Computed values

With r2SCAN on HSE06 geometries, we obtain for a substitutional Ga impurity at the Si site neighboring a substitutional S impurity at the C site in 4H-SiC (4H polytype, charge 0, spin 1/2, on the hexagonal site of C and the hexagonal site of Si, about C1 symmetry, nucleus: Si with 3 C at 1.83 to 1.84 Å and 1 S at 2.19 Å, with the most spin) (remark: may not be the lowest state of this charge; the cell is far too small for this state; sensitive to the k-mesh; the isotropic part lacks core polarization) a ²⁹Si isotropic hyperfine coupling constant of -32.3 MHz and an anisotropic HF interaction constant b for ²⁹Si (defined by A∥ = a + 2b) of -14.9 MHz. Calculations on Pt on Si's site next to Sb on Si's site in diamond cubic Si (space group Fd-3m) (charge 0, spin 1/2, about Cs symmetry, nucleus: Si with 4 Si at 2.35 to 2.36 Å, 5.91 Å from the atom with the most spin, mean of 2 alike) with HSE06 (remark: the isotropic part lacks core polarization) yield a ²⁹Si isotropic hyperfine coupling constant of -25.1 MHz and an anisotropic HF interaction constant b for ²⁹Si (defined by A∥ = a + 2b) of -3.79 MHz. Calculations on B on Si's site next to Hf on Si's site in α-quartz SiO2 (space group P3221) (charge 0, spin 1/2, about C1 symmetry, nucleus: Si with 4 O at 1.60 to 1.61 Å, 4.26 Å from the atom with the most spin) with r2SCAN on HSE06 geometries (remark: the isotropic part lacks core polarization) yield a ²⁹Si isotropic hyperfine coupling constant of -1.64 MHz and an anisotropic HF interaction constant b for ²⁹Si (defined by A∥ = a + 2b) of -0.26 MHz. With r2SCAN on HSE06 geometries, we obtain for a substitutional Al impurity at the Si site neighboring a substitutional Y impurity at the Zr site in zircon (ZrSiO4) (charge -1, spin 1/2, about Cs symmetry, nucleus: Si with 4 O at 1.62 to 1.63 Å, 3.41 Å from the atom with the most spin) (remark: the isotropic part lacks core polarization) a ²⁹Si isotropic hyperfine coupling constant of 1.72 MHz and an anisotropic HF interaction constant b for ²⁹Si (defined by A∥ = a + 2b) of -0.26 MHz. With PBEsol on HSE06 geometries, we obtain for a substitutional Os impurity at the Si site in beta-Si3N4 (charge +1, spin 1/2, about Cs symmetry, nucleus: Si with 4 N at 1.71 to 1.75 Å, 3.06 Å from the atom with the most spin, mean of 2 alike) (remark: the isotropic part lacks core polarization) a ²⁹Si isotropic hyperfine coupling constant of 2.52 MHz and an anisotropic HF interaction constant b for ²⁹Si (defined by A∥ = a + 2b) of -0.55 MHz. With DD-PBE0 on HSE06 geometries, we obtain for a substitutional Sc impurity at the Hf site neighboring a substitutional Si impurity at the Hf site in HfZrO4 (space group Pc, monoclinic) (polar orthorhombic phase, Hf and Zr in alternate (001) planes, charge 0, spin 1/2, about C1 symmetry, nucleus: Si with 6 O at 1.76 to 1.88 Å, part of the defect, 1.76 Å from the atom with the most spin) (remark: a lower, rearranged state exists; the isotropic part lacks core polarization) a ²⁹Si isotropic hyperfine coupling constant of 32.4 MHz and an anisotropic HF interaction constant b for ²⁹Si (defined by A∥ = a + 2b) of -0.70 MHz. With r2SCAN on HSE06 geometries, we obtain for a substitutional Pd impurity at the Si site in zincblende SiGe (an ordered alloy, charge -1, spin 1/2, about C1 symmetry, nucleus: Si with 4 Ge at 2.40 to 2.41 Å, 3.79 Å from the atom with the most spin) (remark: not the lowest state that a search found; the ground state is unsure; sensitive to the k-mesh; rough, as it's sensitive to the k-mesh; the isotropic part lacks core polarization) a ²⁹Si isotropic hyperfine coupling constant of -38.5 MHz and an anisotropic HF interaction constant b for ²⁹Si (defined by A∥ = a + 2b) of -4.15 MHz. With PBEsol on HSE06 geometries, we obtain for Si on Hf's site next to Ti on Hf's site in HfSiO4 (space group I41/amd) (charge -1, spin 1/2, about Cs symmetry, nucleus: Si with 4 O at 1.62 to 1.63 Å, 3.41 Å from the atom with the most spin) (remark: the isotropic part lacks core polarization) a ²⁹Si isotropic hyperfine coupling constant of -9.79 MHz and an anisotropic HF interaction constant b for ²⁹Si (defined by A∥ = a + 2b) of -0.80 MHz.